Calculations on Fe1 H8 Sr1 in I4mm, #107 with DFT-r2SCAN yield an E_f of -0.21 eV/atom.
Calculations on kagome CoSn with DFT-r2SCAN yield a mass density of 8.85 g/cm³ and a Fermi-level density of states of 0.355 per eV per atom.
Calculations on Cu1 Lu3 S7 Si1 in P6_3, #173 with DFT-PBEsol yield a cell volume per atom of 18.5 Å3/atom.
With DFT-r2SCAN, we obtain for Co2 V1 Zn1 in Fm-3m, #225 an energy by which FM order is favored over the best competing order of -87 meV per magnetic atom.
With DFT-r2SCAN, we obtain for Lu3AuN in Pm-3m a mass density of 12.55 g/cm³, a ΔE vs. competing phases of 108 meV/atom, a cohesive energy of 5.39 eV/atom and a Fermi-level density of states of 0.88 per eV per atom.
With r2SCAN+rVV10, we obtain for Mg5(OH)10·18H2O in P1, #1 an E_f of -1.30 eV/atom.
With DFT-PBE, we obtain for Cl6 Ni1 Pt1 in R-3, #148 a magnetization M of 0.00 Bohr magnetons per atom.
With PBEsol+DMFT at 600 K, we obtain for As2 Mg1 Mn2 in P-3m1, #164 (double counting: following, kelvin: 600) a magnetic-ion contribution to the states at the poorer edge of the DMFT gap (0 if there is no gap or a wide band sets it) of 43 %.
Calculations on Hg2TiI6 in P-1 (compare: mixture) with RPBE against the same mixture yield a RPBE energy relative to the mixture of competing phases of 47 meV/atom.
Calculations on Ba4 Fe3 O12 Ti1 in Cm, #8 with r2SCANh yield a cell volume per atom of 12.6 Å3/atom.
With HSE06+D3, we obtain for Ge1 O1 Se2 Sr1 in P2_12_12_1, #19 a cell volume per atom of 22.8 Å3/atom.
Calculations on Ir1 Mn2 in I4_1/amd, #141 with DFT-r2SCAN yield an E_f of -0.41 eV/atom.